Within DFT-HSE06, monoclinic Ag<sub>2</sub>ZnSiSe<sub>3</sub>S (Cm) is found to have a formation energy of -0.50 eV/atom.
The (10-13) surface of hexagonal ErZnAl (P6<sub>3</sub>/mmc) was studied in DFT-r2SCAN, where its surface energy equals 1.34 J/m2.